{"formula": "Lu2InGaC2O2", "sg": "P3m1", "xc": "HSE06", "theoretical minimum direct band gap [eV]": 2.084}
{"formula": "TaAl₂LiO₆", "sg": "No. 148", "xc": "PBEsol", "theoretical minimum direct band gap [eV]": 4.387}
{"formula": "Bi2SSeTe", "sg": "Pm", "xc": "HSE06+D3(BJ)", "theoretical minimum direct band gap [eV]": 0.772}
{"formula": "SnGeSSe", "sg": "No. 11", "case": "(001) plane strained biaxially by -2%", "xc": "B3LYP", "theoretical minimum direct band gap [eV]": 1.795}
{"formula": "wurtzite ZnS", "sg": "P63mc", "case": "+3% biaxial strain in the (11-20) plane, other dimensions held", "xc": "PBEsol", "theoretical minimum direct band gap [eV]": 1.783, "measured": "unstrained ZnS (2H, P63mc): band gap = 3.91 eV (2 K, gap at Gamma)"}
{"formula": "HgMgGe₂P₄", "sg": "No. 82", "case": "uniaxially strained by -2.4% along [001]", "xc": "r2SCAN", "theoretical minimum direct band gap [eV]": 1.301}
{"formula": "Zr2SnSSe5", "sg": "Cm", "case": "+1.6% biaxial strain in the (001) plane", "xc": "HSE06+D3(BJ)", "theoretical minimum direct band gap [eV]": 0.903}
{"formula": "SnGeSSe₃", "sg": "No. 156", "xc": "HSE06+D3", "theoretical minimum direct band gap [eV]": 1.077}
{"formula": "TiPt2S5Se", "sg": "P3m1", "case": "+2% biaxial strain in the (0001) plane", "xc": "M06-SX", "theoretical minimum direct band gap [eV]": 1.025}
{"formula": "Cs2Sr2PAs", "sg": "P4mm", "case": "-2.25% biaxial strain in the (001) plane", "xc": "PBE0", "theoretical minimum direct band gap [eV]": 2.625}
{"formula": "CaIrO3-type magnesium metasilicate", "xc": "HSE06", "theoretical minimum direct band gap [eV]": 7.038, "measured": "MgSiO3 (enstatite, Pbca): band gap = 8.8 eV (300 K, normal-incidence specular reflectance)"}
{"formula": "MgBa₂Sb₂", "sg": "No. 164", "xc": "HSE06+SOC", "remark": "doubtful: the k-points may have missed a band edge, or a crossing of bands", "theoretical minimum direct band gap [eV]": 0.239}
{"formula": "In₂Al₃As₂Sb₃", "sg": "No. 8", "xc": "B1WC", "theoretical minimum direct band gap [eV]": 1.262}
{"formula": "Be3CdHg3S7", "sg": "R3m", "xc": "HSE06", "theoretical minimum direct band gap [eV]": 1.214}
{"formula": "Sn₃Br₂I₄", "sg": "No. 164", "case": "at p = 4 GPa", "xc": "evGW0@PBEsol", "theoretical minimum direct band gap [eV]": 2.039}
{"formula": "AuAg₂K₃As₂", "sg": "No. 12", "case": "+2.4% equibiaxial strain in (001), other strain components zero", "xc": "HSE06", "theoretical minimum direct band gap [eV]": 1.700}